DFT results

Task: estimate the r2SCAN result for W<sub>3</sub>Si<sub>4</sub> [I4/mmm, tetragonal].
Answer: lattice parameter a 3.182 angstrom, lattice parameter c 19.00 angstrom, density 11.46 g cm⁻³ and ⟨d<sub>NN</sub>⟩ 2.576 angstrom

Task: estimate the r2SCAN+D3(BJ) result for W<sub>3</sub>VS<sub>6</sub>Se<sub>2</sub> [P3m1, trigonal] (at 4 GPa).
Answer: lattice parameter a 3.165 angstrom, lattice parameter c 23.89 angstrom, density 7.633 g cm⁻³, ⟨d<sub>NN</sub>⟩ 2.397 angstrom, shortest S–neighbor distance in the first coordination shell 2.318 angstrom and maximum first-shell bond length around sulfur 2.399 angstrom

Task: estimate the HSE06 result for MgTa<sub>2</sub>O<sub>6</sub> [P4<sub>2</sub>/mnm, tetragonal].
Answer: lattice parameter a 4.723 angstrom, lattice parameter c 9.185 angstrom, density 7.816 g cm⁻³, ⟨d<sub>NN</sub>⟩ 1.987 angstrom, shortest Ta–neighbor distance in the first coordination shell 1.969 angstrom and maximum first-shell bond length around tantalum 1.990 angstrom
Experiment gives it a = 4.713, c = 9.187 Å (trirutile).

Task: estimate the PBEsol result for MnAl [Imma, orthorhombic] (no spin).
Answer: lattice parameter a 2.902 angstrom, lattice constant b 4.066 angstrom, lattice parameter c 16.38 angstrom, density 5.631 g cm⁻³ and ⟨d<sub>NN</sub>⟩ 2.417 angstrom
As measured, MnAl (τ (L1_0), P4/mmm) has a density of 5.2 g/cm³.